According to DFT-r2SCAN, the (110) face of W-Ag-Cu compound WAgCu (space group I4mm) (13.5 Å thin film) has an electronic density of states near the Fermi level (within about 0.2 eV) of 0.618 states/eV per atom.

According to DFT-HSE06, the (11-20) face of Mg-Pd compound Mg3Pd (space group P63/mmc) (11.5 Å thin film) (remark: doubtful) has an electronic density of states near the Fermi level (within about 0.2 eV) of 0.454 states/eV per atom.

At the DFT (LDA) level, the (110) surface of MoRh3Al2 (space group P4/mmm) (8.1 Å film) shows an electronic density of states near the Fermi level (within about 0.2 eV) of 0.654 states/eV per atom.

According to DFT-PBEsol, the (10-10) face of PoTi (space group P63/mmc) (6.5 Å thin film) has an electronic density of states near the Fermi level (within about 0.2 eV) of 1.012 states/eV per atom.